Crystal, Symmetry, Functional, Remark, Excess enthalpy over a mechanical mixture of I4/mcm Hf2Pb and I4/mcm Hf2Al [meV/atom]
Hf4AlPb, #97, r2SCAN, doubtful, -25.03